Simulation summary

The (101) surface of ErCoC (P42/mmc) was studied in DFT (r2SCAN), where its vacuum work function equals 3.1 eV.
Within DFT (r2SCAN), the dinickel silicide(111) surface (I4/mmm) (without spin polarization) is found to have a vacuum work function of 4.9 eV. When Ni2Si (Pnma) is measured, the work function is 4.9 eV.
Within DFT (r2SCAN), the (0001) face of thallium niobium sulfide (TlNbS$_2$) (P$\bar{6}$m2) is found to have a vacuum work function of 2.9 eV.
The (031) face of Fe-Pd compound Fe$_5$Pd (Cmmm) was studied in DFT (r2SCAN), where its vacuum work function equals 3.9 eV.